First-principles data

| formula | case | theory | remark | electric quadrupole coupling constant C_Q of the O-17 nucleus [MHz] | electric-field-gradient (EFG) asymmetry η |
|---|---|---|---|---|---|
| amorphous InGaZnO$_{4}$ generated with a cooling rate of 270 K/ps | O atom (bonded to 1 In and 2 Ga; to 2 In and 1 Ga without the defect; 3.05 Å from the defect) at interstitial H (charge -1; as H on metal; nearest metals In at 1.8 Å, Zn at 2.1 Å, In at 2.8 Å, Ga at 3.1 Å and Zn at 3.3 Å) | r2SCAN | such values missed their lab check; a learned potential made the glass; usually not the lowest form at this charge; includes a lasting rearrangement of the glass | 5.05 | 0.53 |